compound	system	functional	remark	result
glassy HfSiO₄	Ce incorporated on the Si site (Ce(Si))	HSE06	this method missed its lab check; a learned potential made the glass; only 3 of 6 sites gave a value	trap level σ over sites (vertical transition +1 → 0, energies from E_v) 0.08 eV
glassy Ta₂O₅	Si incorporated on the O site (Si(O))	HSE06	this method missed its lab check; a learned potential made the glass	trap level σ over sites (vertical transition +1 → +2, energies from E_v) 0.54 eV; trap level σ over sites (vertical transition 0 → +1, energies from E_v) 0.30 eV; trap level σ over sites (vertical transition -1 → 0, energies from E_v) 0.36 eV; trap level σ over sites (vertical transition -2 → -1, energies from E_v) 0.40 eV